[HISS] Ag2S5Sr2Zr(010) surface (C2/m, No. 12), t_film = 3.9 Å: ionisation energy = 6.8 eV
[HSE03] Ti2TaSiGe5 (C2): calculated band gap = 0.0 eV
[r²SCAN+rVV10] Ge3Ni2O8(100) surface (C2/m, No. 12), t_film = 14.1 Å: maximum local spin moment = 1.684 μ_B
[r²SCAN] CoCu2Ni (P3m1, No. 156): E_f = 0.0 eV/atom
[HSE06] iron(II) selenate (Pmn21, No. 31) (remark: not the ground state): calculated energy gap between occupied and unoccupied states = 2.538 eV, maximum local spin moment = 3.712 μ_B
[BEEF-vdW] IrPdRh(10-10) surface (P-3m1, No. 164), t_film = 4.7 Å (remark: doubtful: it includes the strain energy of another functional's geometry): γ_surf = 2.1 J/m^2
[r²SCAN+D3(BJ)] Al3Ga2Mg2(100) surface (C2/m, No. 12), t_film = 4.7 Å (remark: doubtful: it includes the strain energy of another functional's geometry): γ_surf = 1.0 J/m^2
[r²SCAN] CaFeNP (P4/nmm, No. 129) (remark: without LO-TO splitting): highest-frequency Γ mode without LO–TO splitting = 963 1/cm
[HISS+SOC] tungsten ditelluride, two-dimensional crystal: ionisation energy = 4.7 eV
[HSE06] C3HfO2Zr5 (Cm, No. 8): calculated band gap = 0.0 eV
[mBEEF] YAg6Al4 (P-6m2), Au substituting for Ag (11-fold site), 1 in 18: density of states N(E) averaged over approximately EF ± 0.4 eV = 0.325 states/eV per atom
[HSE06] F3HgNa (R3c, No. 161) (remark: doubtful: two programs disagree under PBEsol): calculated Eg^dir = 3.317 eV